Simulation summary

Task: estimate the r²SCAN+U result for SrMnO4 in P21/c (remark: the magnetic order is undecided).
Answer: magnetic moment 0.17 μ_B/atom

Task: estimate the r²SCAN+rVV10 result for zircon-type YVO4.
Answer: modulus of rigidity (G) 53 GPa and tensile modulus 142 GPa
As measured, it has a Young's modulus of 133 GPa.

Q: What does r2SCAN give for Hf9Re4Co in P63/mmc?
A: The magnetic moment is 0.00 μ_B/atom.

Task: estimate the HSE06 result for BaAu2O4 in Cmmm.
Answer: calculated E_gap 3.09 eV

Task: estimate the HSEsol result for Cs4CuInGe2S8 in C2.
Answer: calculated minimum direct band gap 3.45 eV, calculated band gap with SOC 3.35 eV, calculated density 3.80 g/cm^3 and signed distance to the hull of all other phases (positive above) 76 meV per atom

Q: What does r2SCAN give for Ge2SiO6 in P42/mnm?
A: The calculated density is 5.66 g/cm^3, the signed distance to the hull of all other phases (positive above) is 62 meV per atom and the cohesive energy is 5.43 eV/atom.

Task: estimate the r²SCAN+U result for K2V(PO4)2 in P-3 (remark: the magnetic order is undecided).
Answer: max. atomic moment 0.83 μ_B, J_s 0.06 T and energy gain of the FM state over the most stable alternative spin configuration 0.0 meV per magnetic atom

Q: What does r2SCAN give for CsLuSc2Zr2N6 in P-3m1?
A: The V/N is 13.8 Å^3/atom.

Task: estimate the HSE06 result for SrCa(SO4)2 in P-1.
Answer: ΔE_f -2.31 eV/atom

Task: estimate the r2SCAN result for L12 ZrIr3.
Answer: compression modulus 290 GPa

Q: What does HSE06 give for CuTi8Sn7F48 in P4/m?
A: The calculated band gap with SOC is 1.53 eV.

Q: What does r2SCAN give for a (101)-oriented surface of CaRu2B2 in Fddd?
A: The surface energy is 1.54 J/m2.

Task: estimate the r2SCAN result for a (10-10)-oriented surface of Hf3SnN2 in P63/mmc.
Answer: surface energy 1.59 J/m2

Task: estimate the HSE06 result for KLaMgTeO6 in I-4.
Answer: calculated E_gap 4.53 eV

Q: What does r2SCAN give for a (310)-oriented surface of GaAl2P3 in Cmc21?
A: The surface energy is 0.87 J/m2.

Q: What does PBE0 give for Hf2GeO6 in C2/c?
A: The magnetic moment is 0.00 μ_B/atom.